hydroxylated (101) surface of α-cristobalite SiO2, 4.9 OH nm⁻², all single silanols, reaction O-Hf(NEt2)3* → O-HfH(NEt2)2* + EtN=CHMe (β-hydride elimination; following O-H* + Hf(NEt2)4 → O-Hf(NEt2)3* + HNEt2; the grafted Hf is bonded to one O and one OH of the surface), 1.63 nm² slab cell / transition-state theory on r²SCAN+rVV10 (remark: not checked against measurements; the products lie above the transition state) / common logarithm of the reaction rate constant over the barrier (s⁻¹) at T = 100 °C: -10.6 / common logarithm of the reaction rate constant over the barrier (s⁻¹) at T = 200 °C: -5.7 / common logarithm of the reaction rate constant over the barrier (s⁻¹) at T = 300 °C: -2.5 / common logarithm of the reaction rate constant over the barrier (s⁻¹) at T = 400 °C: -0.2
otherwise clean 1 ML Ge/Si(001)-(2×1), reaction Cl* + H* → HCl(g) (recombinative desorption) at neighbouring atoms of two dimers in one row (Ge-Cl and Ge-H), 2.36 nm² slab cell / transition-state theory on r²SCAN+rVV10 (remark: this method missed its lab check on barriers; the products lie above the transition state) / common logarithm of the reaction rate constant over the barrier (s⁻¹) at T = 400 °C: 3.3 / common logarithm of the reaction rate constant over the barrier (s⁻¹) at T = 600 °C: 5.5 / common logarithm of the reaction rate constant over the barrier (s⁻¹) at T = 800 °C: 6.9 / common logarithm of the reaction rate constant over the barrier (s⁻¹) at T = 1000 °C: 7.9
H-terminated Si(001)-(2×1), reaction Ga(CH3)3(g) + H* → Ga(CH3)2* + CH4(g) (exchange with a surface group; the two bonds swap partners) at a surface Si atom, periodic cell with a 2.36 nm² cross section / transition-state theory on rev-vdW-DF2//r²SCAN+rVV10 (remark: not checked against measurements) / log10 of the rate constant (s⁻¹) for reaction from the adsorbed state at 800 °C: 7.3 / log10 of the rate constant (s⁻¹) for reaction from the adsorbed state at 1000 °C: 8.0